First-principles data

KBiO2 (C2/c, monoclinic) by HSE06 hybrid DFT → static relative permittivity 12.6
HgPt4S5 (C2/c, monoclinic) by r²SCAN+rVV10 → static relative permittivity 14.8
Na2BaMgV2O8 (P-3, trigonal) by r2SCAN meta-GGA → static relative permittivity 11.2
scheelite-type CaMoO4 (I41/a) by r2SCAN meta-GGA → static relative permittivity 10.9 [experiment: static permittivity = 10.79]
Na2MgSiS4 (I-42m) by r2SCAN meta-GGA → static relative permittivity 11.8
sodium permanganate (NaMnO4) (I4_1/a, tetragonal) by r2SCAN meta-GGA → static relative permittivity 8.2
Be2Os(CN)6 (P-3m1) by r²SCAN+rVV10 → static relative permittivity 3.8
KBe2Br3Cl2 (C2, monoclinic) by DFT (PBEsol) → static relative permittivity 8.4
RbOH·H2O (Cm, monoclinic) by r2SCAN meta-GGA → static relative permittivity 7.3
Pb2Al2O5 (C2/c, monoclinic) by r2SCAN meta-GGA → static relative permittivity 24.2
NaNdTi2O6 (Pmn2_1, orthorhombic) by r2SCAN meta-GGA → static relative permittivity 137.1 [experiment: Na0.5Nd0.5TiO3 (alloy, perovskite, Pnma): static permittivity = 110 (ceramic, 298 K, at 2-3 GHz, nominal Na0.55Nd0.5TiO3 (excess Na), sintered at 1300 C, Hakki-Coleman dielectric resonator)]
tetragonal bismuth oxide bromide by r²SCAN+D4 → static relative permittivity 47.9
KNbB2O6 (Cc, monoclinic) by r²SCAN+rVV10 → static relative permittivity 12.2
ferrielectric copper indium thiophosphate by r²SCAN+rVV10 → static relative permittivity 9.8
BeAlF5 (P321, trigonal) by r²SCAN+rVV10 → static relative permittivity 3.8
Sb2Se2S (R-3m, rhombohedral) by r2SCAN meta-GGA → static relative permittivity 120.6
Al2TeS4 (I4/m, tetragonal) by r²SCAN+rVV10 → static relative permittivity 15.1
NaBeP (C2/m, monoclinic) by HSE06 hybrid DFT → static relative permittivity 15.3
Ra2BaI3F3 (Pmmn) by r2SCAN meta-GGA → static relative permittivity 9.2
CsIn(CO3)2 (R-3, rhombohedral) by HSE06 hybrid DFT → static relative permittivity 7.2
Rb4Ta3SbO12 (C2, monoclinic) by r2SCAN meta-GGA → static relative permittivity 12.4
Na3Pb2Cl7 (Cm, monoclinic) by DFT (PBEsol) → static relative permittivity 15.5
HgMo3Te2Se4 (P-6m2, hexagonal) by r²SCAN+rVV10 → static relative permittivity 14.9
Ra2SrCl6 (Immm, orthorhombic) by r²SCAN+rVV10 → static relative permittivity 6.9